When Zn in contact with GaN (0001) is calculated with DFT (r2SCAN), the interface energy is 1.16 J/m².
When the InP (110) (F-43m)/Zn2SnO4 (010) (Imma) [spinel (110)] heterojunction is calculated with r²SCAN+rVV10 with HSE06 band edges, the valence offset (film less substrate) is 1.58 eV and the conduction offset (film less substrate) is 0.14 eV.
When R-3c Fe2O3(01-12) on Cmc21 Zn2PN3(100) is calculated with r²SCAN+rVV10, the work of separation is 2.30 J/m², the shortest distance across is 1.95 Å and the interface dipole is 0.71 eV.
When cubic ZnTe [F-43m, #216] is calculated with DFT (r2SCAN) (remark: a coarse k-mesh leaves it low), the electronic permittivity is 7.6. Experiment gives it an electronic permittivity of 7.28 (300 K).
When ScRe2 on α-Ga2O3(0001) is calculated with r²SCAN with HSE06 band edges (remark: this method failed its lab check), the electron barrier is 0.39 eV and the hole barrier is 4.23 eV.
When the SrMg (111) (Pm-3m)/PtTe2 (0001) (P-3m1) interface is calculated with r²SCAN+rVV10, the work of separation is 1.43 J/m², the shortest distance across is 2.76 Å and the contact potential is -1.32 eV.
We ran a dielectric-dependent hybrid+SOC on the junction between β-(Al0.125Ga0.875)2O3 and β-Al0.25In0.25Ga1.5O3 on β-Ga2O3(001) (remark: this method failed a lab check: barrier for holes) and found that its hole barrier from the first layer into the second is 0.000 eV.
When LaC2 in contact with InGaP2 (001) is calculated with r²SCAN with HSE06 band edges (remark: this method failed its lab check), the electron barrier is 0.50 eV and the hole barrier is 1.23 eV.
When the CaPtO3 (010) (Cmcm)/ZrO2 (111) (Fm-3m) heterojunction is calculated with r²SCAN+rVV10 with HSE06 band edges, the valence offset (film less substrate) is 0.77 eV and the conduction offset (film less substrate) is -1.11 eV.
When the AuSn4 (010) (Ccce)/Mg3NF3 (100) (Pm-3m) interface is calculated with r²SCAN+rVV10, the shortest distance across is 2.32 Å and the interface dipole is 1.17 eV.
We ran DFT (r2SCAN) on Y2C on F-terminated diamond(111) and found that its interface energy is -7.10 J/m².
We ran r²SCAN+rVV10 on the Os (0001) (P63/mmc)/LaSb5O12 (10-14) (R-3m) interface and found that its shortest distance across is 1.94 Å.